Ta at the Ge position in ordered Ge0.25Si0.75 (space group P-4m2) (an ordered alloy, with the pure elements as reservoirs) was studied in rev-vdW-DF2 with HSE06 band edges (remark: not checked against measurements), where its E_form (EF at midgap) equals 3.44 eV and its most stable charge state with the Fermi level at midgap equals 1 e.
Within ωB97M-V/SMD//B3LYP-D4 with 12 explicit outer waters, [Ag(C2H2N3)(H2O)]⁰(aq) (linear, singlet, ligand bound by 1 ring N; ligand, in any protonation state: 1,2,4-triazole) is found to have a net IAO charge on the outer-sphere waters of -0.09 e.
the gas-phase dissociative ionization e⁻ + ZrCl3(OEt) → ZrCl3⁺ + OEt + 2 e⁻ was studied in PBE0-D3(BJ)//ωB97X-D3(BJ) (remark: not checked against measurements; a structure keeps a stray imaginary mode), where its reaction threshold energy from thermochemistry at 0 K equals 12.64 eV.
An O atom (bonded to 4 In; 3.88 Å from the defect) at interstitial H (charge -1; as a hydroxyl; nearest metals In at 2.5 Å, Zn at 2.5 Å, In at 2.6 Å, In at 2.6 Å and Zn at 2.7 Å) in amorphous In-Ga-Zn oxide (In:Ga:Zn = 2:1:1) was studied in r2SCAN meta-GGA (remark: not checked against measurements; a learned potential made the glass; metals trap two of the electrons, and in HSE06 such forms are almost never as stable as charge +1; without the cell's charged background, about 0.2 eV higher per unit of positive charge; with the core hole its sign may differ), where its initial-state O 1s core-level shift (CLS) from the mean O binding energy in the defect-free film equals -0.11 eV and its initial-state oxygen 1s core-electron binding energy minus that of the same atom without the defect equals -0.11 eV.
Within r2SCAN on r2SCAN+rVV10 geometries, the reaction B-O + HCl → B-Cl + H-O of one molecule with one B-O bond in borophosphosilicate glass with three B and two P to 14 Si (modelled as Si28B6P4O75) (lowest found in a search over such bonds) (remark: the same calculation in r2SCAN+rVV10 missed its lab check on reaction energies; the glass is a bond-switching model; the attacked bond doesn't fully break) is found to have a reaction energy relative to the gas-phase molecule and the pristine glass (negative = exothermic) of -0.21 eV.
Within HSE06 ΔSCF on r2SCAN+rVV10 geometries, a C atom (in C3H7Cl2Si; bonded to 2 H, C and Si) of the adsorbed product of the step O-H* + Si(nPr)Cl3 → O-Si(nPr)Cl2* + HCl on amorphous SiO2 with a surface OH density of 4.1 nm⁻² (coverage 0.69 per nm²) (remark: not checked against measurements; one small patch, and a learned potential made the glass; the surface is metastable, as it has a lower form; the product may have lower forms) is found to have a core-level C 1s binding-energy shift (relative to C bonded to 2 H, C and Si in gaseous Si(nPr)Cl3) of -0.53 eV.
Within a collision-limit estimate on CCSD(T)//PBE0-D3(BJ), the gas-phase reaction CH2I2 → CH2I + I (remark: not checked against measurements) is found to have a common logarithm of an upper bound on the high-pressure-limit rate constant in s⁻¹ at 200 °C of -6.4, a common logarithm of an upper bound on the high-pressure-limit rate constant in s⁻¹ at 300 °C of -2.3 and a common logarithm of an upper bound on the high-pressure-limit rate constant in s⁻¹ at 400 °C of 0.5.
The etch step (*Si)2SiF2 + HF(g) → (*Si)SiF3 + *SiH (HF breaking the Si-Si back bond; once the site has reacted with 1 F2) on Si(100) 2×1 with both atoms of every dimer bearing one F (1.18 nm² cell) was studied in ωB97M-V//r2SCAN+rVV10 (remark: not checked against measurements), where its adsorption energy before reaction (negative if bound) equals -0.36 eV and its energy of the product relative to the separated reactants equals -1.36 eV.
Within transition-state theory on r2SCAN+rVV10, one Ar atom on free-standing graphene with a divacancy whose 4 rim atoms are replaced by N (remark: not checked against measurements; rough, by a factor of ten or more; no tunnelling) is found to have a log10 of the through-sheet barrier-crossing rate (s⁻¹ per pore, from the gas phase at 1 bar, 25 °C) of -104.8, a log10 of the permeation rate prefactor (s⁻¹ per pore, from the gas phase at 1 bar, 25 °C) of 5.3, a log10 of the through-sheet barrier-crossing rate (s⁻¹ per pore, from the gas phase at 1 bar, 400 °C) of -43.2 and a log10 of the permeation rate prefactor (s⁻¹ per pore, from the gas phase at 1 bar, 400 °C) of 5.5.
Within r2SCAN+rVV10//rev-vdW-DF2, the dissociation of adsorbed CH2CHCC into adsorbed CHCHCC and H on Mo(321) (remark: not checked against measurements) is found to have a ΔrE for separately adsorbed species of -0.47 eV.
An O atom (bonded to 2 Ga and 2 Zn at 1.89 to 2.13 Å) in amorphous InGaZnO4 (cooled at 3 K/ps) (defect-free, quenched sample 3) was studied in HSE06 on r2SCAN geometries (remark: such values missed their lab check; a learned potential made the glass), where its nuclear quadrupole coupling constant C_Q of ¹⁷O equals 2.53 MHz.
hydroxylated monoclinic HfO2(-111), with 2.3 terminal OH and 2.3 bridging OH per nm², after adsorbing 3.1 HF per nm² (1.31 nm² cell) was studied in RPBE//r2SCAN+rVV10, where its E_vac(modified) − E_vac(unmodified), each relative to the potential deep in the slab equals 0.03 eV.
the gas-phase dissociation CF3CHFCHF2⁻ (much stretched) → CHF2CHF + CF3⁻ (parent molecule: 1,1,1,2,3,3-hexafluoropropane) was studied in ωB97M-V//ωB97X-D3(BJ) (remark: not checked against measurements), where its D(0 K) equals 2.30 eV.
Within B2GP-PLYP-D3(BJ)//ωB97X-D3(BJ), the gas-phase dissociative ionization e⁻ + SnMe3(OCH2CF3) → SnMe3 + OCH2CF3⁺ (rearranged) + 2 e⁻ (remark: not checked against measurements) is found to have a reaction threshold energy from thermochemistry at 0 K of 11.60 eV.
Within ωB97M-V//ωB97X-D3(BJ), gaseous GaHI (name: hydridoiodogallium) is found to have a ΔE for cation relaxation from the neutral equilibrium structure of -1.05 eV and an anion relaxation energy (E_relaxed − E_neutral geometry) of -0.64 eV.
Within LDA on PBEsol geometries, a random distribution of aluminum vacancies in intermetallic ScAl (space group Pm-3m) (6.1 per 100 lattice sites, or 12% of the Al sites) is found to have an electronic density of states at the Fermi energy, N(EF) of 0.61 states/(eV atom).
an O vacancy in a stack of orthorhombic Hf0.5Zr0.5O2 between W(001) electrodes with 6.0 more O per nm² (8.9 Å from the electrode's outer plane at interface 2, in the orthorhombic Hf0.5Zr0.5O2, at a site bonded to 2 Hf + 1 Zr, 7.5×10¹³ per cm²) was studied in r2SCAN meta-GGA (remark: one site in one model), where its electrons donated by the defect to the electrode (Bader) equals 0.81 and its min. Zr-Hf dist. across vacancy equals 3.90 angstrom.
Within r2SCAN+rVV10, Lu/Ta-codoped ZrO2 in the antipolar Pbca phase, 6.25 cation% Lu and 6.25 cation% Ta (stress-free, one quasi-random Zr28Lu2Ta2O64 cell) is found to have an average AIM (Bader) charge of Lu of 2.22 e, an average AIM (Bader) charge of Zr of 2.69 e, an average AIM (Bader) charge of Ta of 3.04 e and an average AIM (Bader) charge of O of -1.34 e.
rutile TiO2 with 1 Zn for Ti and 2 F for O in 8 formula units (lowest arrangement found, stress-free, space group C2/m) was studied in DD-PBE0 on r2SCAN+rVV10 geometries (remark: not checked against measurements), where its calculated E_gap equals 3.6 eV.
Within RPBE ΔSCF on r2SCAN+rVV10 geometries, a surface Ru atom (bonded to 2 H and 9 Ru; level with the adsorbate-free surface's top heavy atom) beside reacted O3 (split into H2O2 (with H2 from the slab, on Ru) and O (on Ru)) on Ru(0001)-(1×1)-H with H in all fcc hollows (coverage 0.99 per nm²) (remark: other products may be lower) is found to have an EB(Ru 3d5/2) (EF = 0, calibrated to one experimental line) of 279.73 eV and a Ru 3d5/2 CLS relative to the substrate component of -0.27 eV.
The reaction C5H14NSi* + NH3 → SiMe3(NMe2) + NH2* at a full inhibitor layer of (dimethylamino)trimethylsilane (bound by SiMe3(NMe2) → SiC5H14N* + ½ H2; 2.0 per nm²) on bare W(110) (1.48 nm² cell) was studied in RPBE//r2SCAN+rVV10 (remark: r2SCAN+rVV10 missed its lab check on layers' densities and losses), where its ETS − E(separated reactants) equals 1.59 eV, its ΔE, separated reactants → adsorbed products equals -0.42 eV, its reaction energy including product desorption, relative to the separated reactants equals -1.41 eV and its product desorption energy equals -0.99 eV.
halite-type Al0.67Sc0.33N with indium replacing 4.17% of the host cations (stress-free, one quasi-random Al30Sc16In2N48 cell) was studied in r2SCAN+rVV10, where its volume per cation equals 19.08 Å³.
the gas-phase dissociation AlMe(iPr) → Al(iPr) + CH3 was studied in ωB97M-V//ωB97X-D3(BJ) (remark: not checked against measurements), where its bond dissociation energy at 0 K equals 1.80 eV.
Within PBEsol (partly with r2SCAN force constants) + T-matrix and Boltzmann transport, B at the Mg position in magnesium oxide (space group Fm-3m) (neutral, 1 unpaired electron, B relaxed off the site, 1e20 defects/cm³) (remark: the same calculation in r2SCAN missed its lab check; leaves out scattering by the defect's spin or reorientation) is found to have a κ_lat at room temperature with the defects modeled as pure mass disorder of 51.7 W/m·K and a lattice thermal conductivity at room temperature with defect scattering from force-constant changes only of 38.9 W/m·K.
the clean Pt(111) surface after uptake of 11.2 Br atoms/nm² (0.80 nm² cell) was studied in r2SCAN+rVV10 (remark: a rebuilt layer, which a real surface needn't reach; r2SCAN+rVV10's magnetism here may be an artefact), where its pre-modification mean Bader charge of surface Pt that becomes bonded to 1 added Br equals -0.05 e, its mean QTAIM (Bader) atomic charge of surface Pt in the modified surface, 1 added Br attached equals 0.08 e, its mean Pt–Pt back-bond length before modification, for back bonds that stay intact, surface Pt bonded to 1 of the added Br equals 2.783 angstrom and its average length of the unbroken Pt–Pt back bonds after surface modification, for surface Pt atoms with 1 added Br attached equals 2.777 angstrom.
Hf-substituted perovskite SrTiO3 (1 Hf on Ti sites per 4 formula units) ((110) film at 0% biaxial strain, space group P1, pseudocubic axes a ≤ b) was studied in r2SCAN+rVV10 (remark: not checked against measurements; for one orientation of the dopants; omits the quantum motion that keeps real SrTiO3 non-polar; includes local shifts around the defects), where its mean Ti polar displacement ⟨ua⟩ equals 0.046 angstrom, its avg. Ti polar shift ∥ b equals 0.047 angstrom and its average c-axis polar displacement of titanium atoms equals 0.064 angstrom.
Within DFT (PBEsol), SrTiO3 (perovskite, 8 f.u.) with 1 Y-for-Ti and 1 Ta-for-Ti substitutions (lowest arrangement found, stress-free, space group P1, pseudocubic axes a ≤ b ≤ c, single domain at 0 K and fixed strain) (remark: the same calculation in r2SCAN+rVV10 missed its lab check; seems to include a switch that may be irreversible; the cell is polar, so this may be a frozen ferroelectric's response; omits the quantum motion that keeps real SrTiO3 non-polar) is found to have a dielectric constant along b between fields of ±1 MV/cm of 235, a change in b-axis polarization from 0 to 1 MV/cm, for the stiffer sign of the field of 4.81 μC/cm2, an energy stored per unit volume in a 1 MV/cm field along the stiffer of the ±b directions of 2.24 J/cm³, an induced dipole moment per unit volume at 1 MV/cm along the dielectrically softer sense of b of 36.66 μC/cm2 and an energy stored per unit volume in a 1 MV/cm field along the softer of the ±b directions of 2.26 J/cm³.
a single Mo adatom on Re(0001) was studied in DFT (PBEsol) (remark: the same calculation in r2SCAN+rVV10 missed its lab check on metal adatoms), where its Ead, free-atom reference (negative for exothermic adsorption) equals -5.744 eV.
An O atom (neighbours Ga at 1.85 Å (which has 4 O), Zn at 2.05 Å (4 O), Zn at 2.07 Å (5 O), In at 2.23 Å (6 O); 2.41 Å from the defect) at interstitial H (charge 0; as H on metal; nearest metals Zn at 1.7 Å, Ga at 2.0 Å, Zn at 2.3 Å, Ga at 2.5 Å and Ga at 3.4 Å) in In-Ga-Zn oxide (amorphous, 1:1:2 metal atomic ratio) was studied in r2SCAN meta-GGA (remark: a learned potential made the glass; the structure isn't a minimum in HSE06; this form is never the stable one in HSE06), where its isotropic hyperfine interaction constant of the ¹⁷O nucleus equals -32.7 MHz, its smallest-magnitude ¹⁷O A-tensor principal component equals -16.6 MHz, its principal ¹⁷O hyperfine coupling constant of intermediate magnitude equals -16.9 MHz and its largest-magnitude principal component of the oxygen-17 hyperfine interaction equals -64.5 MHz.
Within ωB97X-D3(BJ), gaseous HfHCl3⁺ (doublet, cation of: trichlorohydridohafnium) is found to have a Hirshfeld charge q(Hf) of 0.93 e, a Hirshfeld charge q(H) of 0.07 e, a minimum Hirshfeld atomic charge q(Cl) of -0.04 e, a highest net charge on an individual chlorine atom from Hirshfeld population analysis of 0.08 e, an integrated spin density on the Hf atom (Hirshfeld partitioning) of 0.34 and an integrated spin density on the H atom (Hirshfeld partitioning) of 0.30.
Within CCSD(T)//ωB97X-D3(BJ), the MnBr⁻ + Br dissociation channel of electron attachment to an isolated MnBr2 molecule (remark: not checked against measurements) is found to have a reaction threshold energy from thermochemistry at 0 K of 2.41 eV.
the aqueous cleavage of the Si-Si bond of SiH(OH)-SiH2 in the ring SiH(OH)(SiH2)3 (a cluster model of amorphous silicon) by F⁻ (3 further explicit waters, etchant at 1 mol/L, associative path) was studied in ωB97M-V/SMD//B3LYP-D4 (remark: this method missed its lab check), where its gas-phase electronic component of the free-energy barrier at 25 °C equals -118.0 kJ mol⁻¹, its continuum solvation contribution to the Gibbs energy of activation at 25 °C equals 81.1 kJ mol⁻¹, its zero-point energy contribution to the Gibbs free energy of activation at 25 °C equals 12.4 kJ mol⁻¹, its thermal enthalpy contribution to ΔG‡ at 25 °C equals -3.0 kJ mol⁻¹ and its −TΔ‡S (25 °C) equals 61.8 kJ mol⁻¹.